Compound & Space group & System & Method & Remark & CBM effective mass [mₑ] & lab value \\
\hline
Tl2Al2SeS3 & C2/m & - & r2SCAN meta-GGA & - & 0.90 & - \\
SiP2O7 & P63/m & +2% biaxial strain in the (0001) plane & DFT (PBEsol) & - & 0.54 & - \\
Ca$_2$Se$_4$Sn & Cmmm, no. 65 & - & HLE17 & - & 0.29 & - \\
BaAu2F12 & P-4m2 & - & SG4 & doubtful & 1.94 & - \\
C$_6$H$_8$B$_2$Te$_4$ & P-1, no. 2 & - & DFT-LDA & - & 1.80 & - \\
calcium oxide & P6$_3$/mmc, no. 194 & - & r²SCAN+SOC & - & 0.84 & CaO (phase not stated): electron mass 0.5 m_e (700 K, Hall mobility) \\
chalcopyrite CuGaTe2 & I-42d & +1% uniaxial strain along [110], other dimensions held & GLLB-SC & - & 0.06 & - \\
HfN$_8$O$_4$Ti$_7$ & Imm2, no. 44 & - & mTASK & doubtful & 0.33 & - \\
MnPb$_4$Se$_2$Te$_3$ & I4mm, no. 107 & - & DFT (PBEsol) & not the ground state; doubtful: the gap is so narrow that the bands may be inverted & 0.22 & - \\
Ba$_2$O$_7$Sn$_2$Sr & I4/mmm, no. 139 & - & r2SCAN meta-GGA & - & 0.36 & - \\
Cl$_{10}$KLiSn$_4$ & I422, no. 97 & - & rev-vdW-DF2 & - & 0.59 & - \\
Ba$_2$Cl$_2$PTl & P-6m2, no. 187 & ε$_{biax}$ = +4.5% in the (0001) plane & DFT (PBEsol) & - & 0.30 & - \\